Calculated properties

According to GGA-PBE, the (11-20) surface of TiMoN2 (P-6m2) (thickness t = 7.2 Å) has a workfunction of 4.0 eV.